Relaxed structures from a DFT study of a free-standing (101) film of 5 cation layers cut from tetragonal (P42/nmc) HfO2; indexed on a 3.6 × 3.6 × 5.2 Å cell, with 2 H2O taken up on each face per 45 Å² cell

They can include metastable forms, forms that only their symmetry keeps from distorting, and reference structures, such as a clean host or a free molecule. Many lattices were held, and may come from another functional. Learned potentials proposed many of the starting structures, and made any amorphous part.

A film (8 H, 20 Hf and 44 O atoms), relaxed in r2SCAN+rVV10:
72
Lattice="7.1306 0 0 3.5653 6.2695 0 0 0 31.1" pbc="T T F"
H 6.107 1.557 6.999
H 2.512 1.905 7.139
O 2.102 1.186 7.625
O 5.523 1.936 7.659
H 3.433 0.163 7.874
H 5.443 3.36 8.066
O 7.689 5.995 8.435
O 5.33 4.164 8.688
O 8.85 3.565 9.016
O 7.178 0.102 9.083
Hf 5.349 1.12 9.526
Hf 1.606 1.473 9.559
Hf 3.453 4.413 9.599
Hf 7.132 4.502 9.781
O 3.642 2.182 9.956
O 6.904 2.414 10.192
O 5.814 5.974 10.537
O 8.873 5.589 10.598
O 3.885 4.281 11.526
O 1.722 1.814 11.862
O 7.151 4.345 11.893
O 5.277 1.535 11.976
Hf 7.014 2.41 12.537
Hf 5.349 5.582 12.505
Hf 3.528 2.503 12.585
Hf 8.792 5.693 12.649
O 7.137 0.177 13.076
O 3.469 0.305 13.198
O 5.305 3.714 13.465
O 9.18 3.851 13.453
O 7.185 2.328 14.575
O 3.59 2.336 14.674
O 5.343 5.841 14.92
O 8.885 5.95 14.906
Hf 3.513 0.478 15.536
Hf 7.15 0.469 15.512
Hf 5.332 3.62 15.508
Hf 8.97 3.594 15.475
O 7.171 4.411 16.098
O 3.572 4.507 16.098
O 1.774 1.74 16.352
O 5.341 1.752 16.427
O 3.339 0.242 17.567
O 7.191 0.36 17.555
O 9.011 3.773 17.821
O 5.358 3.905 17.917
Hf 1.832 1.577 18.441
Hf 7.257 4.659 18.365
Hf 5.48 1.653 18.462
Hf 3.574 4.755 18.51
O 7.204 2.537 19.042
O 3.653 2.283 19.136
O 8.915 6.002 19.133
O 5.057 6.053 19.48
O 7.192 4.751 20.412
O 3.106 4.364 20.477
O 5.594 1.647 20.844
O 1.732 1.899 21.025
Hf 8.928 5.826 21.247
Hf 3.752 2.58 21.434
Hf 5.478 5.927 21.412
Hf 7.132 2.951 21.473
O 5.309 3.967 21.911
O 3.641 0.504 21.983
O 3.609 6.165 22.335
O 8.337 4.332 22.592
H 7.101 0.727 22.942
H 9.073 3.874 23.098
O 6.933 2.119 23.337
O 3.2 2.953 23.349
H 3.869 3.419 23.857
H 7.377 2.491 24.101

A film (8 H, 20 Hf and 44 O atoms), relaxed in r2SCAN+rVV10:
72
Lattice="7.1306 0 0 3.5653 6.2695 0 0 0 31" pbc="T T F"
H 4.603 1.557 7.012
H 8.188 1.906 7.158
O 1.469 1.187 7.643
O 5.185 1.935 7.674
H 0.142 0.163 7.891
H 5.262 3.36 8.082
O 10.147 5.993 8.451
O 5.374 4.163 8.706
O 8.984 3.563 9.034
O 3.526 0.102 9.098
Hf 5.355 1.119 9.54
Hf 1.967 1.472 9.576
Hf 7.252 4.413 9.616
Hf 3.572 4.501 9.798
O 7.061 2.181 9.976
O 3.8 2.412 10.207
O 8.96 5.588 10.613
O 4.89 5.973 10.554
O 6.821 4.281 11.545
O 1.851 1.813 11.879
O 3.552 4.343 11.909
O 5.426 1.533 11.992
Hf 5.354 5.578 12.524
Hf 3.69 2.408 12.554
Hf 7.175 2.501 12.599
Hf 9.04 5.69 12.664
O 3.566 0.176 13.091
O 7.233 0.302 13.215
O 5.396 3.71 13.482
O 8.653 3.849 13.47
O 3.516 2.324 14.593
O 7.114 2.333 14.688
O 5.361 5.838 14.934
O 8.948 5.948 14.921
Hf 3.553 0.465 15.529
Hf 7.189 0.475 15.546
Hf 5.372 3.616 15.526
Hf 8.863 3.588 15.493
O 3.533 4.41 16.107
O 7.13 4.503 16.116
O 1.794 1.733 16.369
O 5.365 1.75 16.445
O 0.224 0.241 17.583
O 3.514 0.36 17.569
O 8.828 3.766 17.834
O 5.34 3.9 17.939
Hf 3.443 4.663 18.372
Hf 1.74 1.563 18.458
Hf 5.23 1.641 18.482
Hf 7.131 4.751 18.534
O 7.056 2.27 19.147
O 3.499 2.528 19.087
O 8.902 5.998 19.164
O 5.663 6.056 19.506
O 3.527 4.75 20.402
O 7.6 4.335 20.487
O 5.128 1.667 20.854
O 1.838 1.907 21.058
Hf 8.868 5.833 21.296
Hf 3.574 2.968 21.386
Hf 6.96 2.565 21.458
Hf 5.271 5.92 21.456
O 7.067 0.492 22
O 5.378 3.944 21.971
O 7.106 6.208 22.299
O 9.52 4.307 22.587
H 3.609 1.074 23.119
H 8.775 3.857 23.086
O 3.705 2.091 23.401
O 7.538 2.935 23.381
H 6.882 3.419 23.891
H 2.982 2.339 23.988

A film (8 H, 20 Hf and 44 O atoms), relaxed in r2SCAN+rVV10:
72
Lattice="7.1306 0 0 3.5653 6.2695 0 0 0 31.1" pbc="T T F"
H 1.833 1.95 6.991
H 5.352 2.478 6.988
O 5.346 1.554 7.249
O 1.805 1.205 7.593
H 0.223 0.061 7.703
H 3.344 0.066 7.719
O 7.355 6.057 8.537
O 10.503 6.079 8.543
O 5.337 3.632 8.94
O 8.912 3.534 9.113
Hf 5.345 1.278 9.211
Hf 1.775 1.408 9.605
Hf 3.57 4.35 9.702
Hf 7.106 4.338 9.691
O 3.644 2.088 10.12
O 7.045 2.1 10.101
O 5.353 5.76 10.441
O 8.937 5.783 10.494
O 3.603 4.269 11.7
O 7.101 4.269 11.687
O 1.775 1.656 11.923
O 5.363 1.579 12.186
Hf 5.357 5.584 12.516
Hf 8.922 5.666 12.521
Hf 3.572 2.404 12.634
Hf 7.133 2.429 12.655
O 3.532 0.167 13.121
O 7.181 0.157 13.173
O 5.363 3.775 13.499
O 8.901 3.774 13.458
O 3.533 2.293 14.652
O 7.145 2.303 14.681
O 8.909 5.909 14.948
O 5.378 5.881 15.007
Hf 5.375 3.647 15.539
Hf 8.934 3.62 15.49
Hf 7.145 0.423 15.562
Hf 3.579 0.454 15.617
O 3.572 4.458 16.084
O 7.168 4.44 16.164
O 1.799 1.771 16.446
O 5.306 1.779 16.436
O 7.082 0.289 17.597
O 3.544 0.302 17.655
O 5.332 3.933 17.936
O 8.99 3.896 17.97
Hf 5.398 1.637 18.456
Hf 1.836 1.677 18.467
Hf 7.17 4.671 18.574
Hf 3.591 4.762 18.591
O 7.163 2.494 18.9
O 3.624 2.423 19.188
O 5.259 6.106 19.42
O 8.913 6.053 19.41
O 7.024 4.547 20.596
O 3.509 4.58 20.666
O 5.512 1.945 20.97
O 1.766 2.022 21.004
Hf 5.414 5.993 21.4
Hf 9.022 6.007 21.414
Hf 3.673 2.664 21.496
Hf 7.191 2.801 21.886
O 3.621 0.542 21.971
O 7.208 0.439 22.173
O 5.434 4.177 22.51
O 8.589 4.376 22.607
H 9.165 4.01 23.311
H 5.156 4.018 23.423
O 3.419 2.878 23.494
O 7.145 2.526 23.851
H 7.066 1.605 24.112
H 3.109 2.176 24.069

A film (8 H, 20 Hf and 44 O atoms), relaxed in r2SCAN+rVV10:
72
Lattice="7.1306 0 0 3.5653 6.2695 0 0 0 31.5" pbc="T T F"
H 5.747 1.916 7.039
H 1.895 2.478 7.014
O 1.823 1.556 7.275
O 5.487 1.198 7.62
H 3.786 0.066 7.715
H 6.901 0.069 7.792
O 3.903 5.984 8.506
O 7.063 6.161 8.624
O 8.876 3.647 8.954
O 5.311 3.533 9.138
Hf 1.75 1.278 9.236
Hf 5.266 1.412 9.623
Hf 7.092 4.337 9.712
Hf 3.496 4.356 9.72
O 7.171 2.069 10.087
O 3.429 2.126 10.171
O 5.435 5.786 10.519
O 9.007 5.775 10.466
O 7.237 4.242 11.688
O 3.585 4.29 11.731
O 5.331 1.668 11.938
O 1.748 1.579 12.21
Hf 8.906 5.583 12.535
Hf 5.325 5.675 12.545
Hf 3.53 2.414 12.651
Hf 7.1 2.424 12.678
O 3.597 0.159 13.131
O 7.071 0.173 13.201
O 5.418 3.787 13.479
O 8.947 3.778 13.524
O 3.635 2.291 14.666
O 7.14 2.31 14.705
O 5.354 5.917 14.967
O 8.888 5.884 15.031
Hf 5.341 3.624 15.51
Hf 7.117 0.43 15.583
Hf 3.555 0.457 15.638
Hf 8.895 3.656 15.563
O 3.572 4.461 16.105
O 7.103 4.447 16.186
O 1.845 1.785 16.453
O 5.353 1.775 16.468
O 7.189 0.295 17.621
O 3.591 0.307 17.675
O 5.286 3.904 18
O 8.949 3.937 17.958
Hf 1.754 1.64 18.472
Hf 5.323 1.678 18.488
Hf 7.111 4.676 18.607
Hf 3.556 4.77 18.615
O 7.121 2.501 18.906
O 3.529 2.424 19.207
O 5.355 6.063 19.439
O 8.996 6.101 19.439
O 7.225 4.543 20.629
O 3.617 4.586 20.698
O 1.645 1.97 20.992
O 5.397 2.035 21.007
Hf 5.267 6.019 21.443
Hf 8.882 6 21.429
Hf 3.499 2.653 21.468
Hf 7.097 2.808 21.938
O 3.536 0.557 21.994
O 7.078 0.464 22.154
O 8.762 4.242 22.583
O 5.668 4.383 22.652
H 5.025 4.009 23.295
H 9.264 4.015 23.384
O 3.674 2.943 23.487
O 7.107 2.434 23.879
H 3.873 2.218 24.083
H 7.099 3.179 24.486

A film (8 H, 20 Hf and 44 O atoms), relaxed in r2SCAN+rVV10:
72
Lattice="7.1306 0 0 3.5653 6.2695 0 0 0 31.2" pbc="T T F"
H 4.962 1.678 7.021
H 1.472 2.514 7.235
O 1.408 1.566 7.394
O 5.143 0.984 7.657
H 7.32 6.247 7.849
H 10.257 6.267 7.884
O 6.636 5.846 8.438
O 3.501 6.085 8.769
O 8.869 3.817 8.924
O 5.418 3.424 9.087
Hf 1.755 1.089 9.268
Hf 5.426 1.375 9.654
Hf 3.595 4.157 9.665
O 3.467 2.012 9.783
Hf 7.142 4.351 9.775
O 7.304 2.088 10.267
O 5.229 5.582 10.553
O 8.489 5.879 10.613
O 3.129 4.014 11.581
O 5.275 1.987 11.827
O 7.035 4.238 11.896
O 1.943 1.481 12.111
Hf 7.227 2.245 12.517
Hf 8.908 5.366 12.555
Hf 5.459 5.687 12.591
O 7.059 0.117 12.707
Hf 3.594 2.433 12.824
O 3.753 0.217 13.293
O 8.825 3.555 13.616
O 4.875 3.989 13.65
O 6.636 2.057 14.486
O 1.745 0.06 14.816
O 3.501 2.299 14.949
O 9.113 5.776 14.962
Hf 3.689 0.289 15.493
Hf 5.389 3.416 15.528
Hf 9.093 3.729 15.639
O 7.111 4.436 15.722
Hf 7.174 0.501 15.763
O 3.787 4.563 16.293
O 5.308 1.576 16.593
O 1.293 2.042 16.613
O 3.097 0.117 17.461
O 8.911 4.346 17.81
O 7.093 0.345 17.916
O 5.566 3.828 17.969
Hf 1.844 1.493 18.476
Hf 3.71 4.617 18.524
Hf 5.55 1.783 18.613
O 3.57 2.492 18.673
Hf 7.199 4.818 18.72
O 7.371 2.585 19.285
O 4.905 0.081 19.549
O 5.343 5.933 19.546
O 3.166 4.466 20.51
O 7.125 4.647 20.848
O 5.36 2.341 20.889
O 2.058 1.913 21.036
Hf 8.998 5.886 21.422
Hf 7.314 2.678 21.525
Hf 5.606 6.102 21.515
O 7.175 0.571 21.833
Hf 3.688 2.85 21.935
O 3.796 0.538 22.284
O 8.994 4.079 22.612
O 4.884 4.577 22.669
H 5.532 4.13 23.262
O 6.8 2.913 23.466
H 8.776 3.999 23.55
O 3.82 2.586 23.92
H 6.153 2.402 23.965
H 3.693 1.669 24.179

A film (8 H, 20 Hf and 44 O atoms), relaxed in r2SCAN+rVV10:
72
Lattice="7.1306 0 0 3.5653 6.2695 0 0 0 31.1" pbc="T T F"
H 2.288 1.891 7.034
H 5.427 2.459 6.979
O 5.345 1.54 7.244
O 1.958 1.195 7.607
H 0.203 0.049 7.67
H 3.335 0.057 7.795
O 7.481 5.953 8.492
O 10.633 6.169 8.588
O 5.276 3.63 8.918
O 8.872 3.53 9.137
Hf 5.299 1.269 9.21
Hf 1.682 1.408 9.601
Hf 7.026 4.327 9.682
Hf 3.513 4.351 9.703
O 3.595 2.039 10.101
O 6.973 2.13 10.123
O 5.422 5.759 10.428
O 9.061 5.802 10.513
O 3.699 4.222 11.679
O 7.156 4.292 11.684
O 1.726 1.645 11.907
O 5.33 1.585 12.216
Hf 5.331 5.579 12.501
Hf 8.878 5.677 12.532
Hf 3.512 2.387 12.628
Hf 7.094 2.444 12.654
O 3.492 0.183 13.125
O 7.158 0.127 13.172
O 8.959 3.772 13.439
O 5.456 3.8 13.52
O 3.584 2.311 14.65
O 7.234 2.282 14.67
O 8.873 5.903 14.931
O 5.353 5.897 15.046
Hf 8.9 3.621 15.482
Hf 5.328 3.665 15.547
Hf 7.097 0.42 15.562
Hf 3.553 0.469 15.626
O 3.53 4.473 16.094
O 7.139 4.425 16.168
O 5.372 1.776 16.412
O 1.894 1.809 16.48
O 7.18 0.313 17.6
O 3.668 0.291 17.653
O 5.284 3.913 17.925
O 8.948 3.934 18.022
Hf 5.318 1.663 18.443
Hf 1.748 1.683 18.491
Hf 7.102 4.678 18.586
Hf 3.56 4.783 18.603
O 7.093 2.511 18.922
O 3.557 2.414 19.2
O 5.38 6.069 19.397
O 9.053 6.132 19.454
O 7.235 4.578 20.612
O 3.68 4.582 20.668
O 1.647 1.966 20.955
O 5.395 2.027 21.065
Hf 5.285 6.005 21.412
Hf 8.883 6.031 21.425
Hf 3.486 2.679 21.512
Hf 7.105 2.819 21.9
O 3.532 0.561 21.992
O 7.104 0.443 22.184
O 8.863 4.199 22.507
O 5.706 4.388 22.633
H 5.125 4.027 23.334
H 9.145 4.03 23.419
O 3.723 2.9 23.513
O 7.184 2.537 23.861
H 7.261 1.616 24.121
H 4.008 2.191 24.093
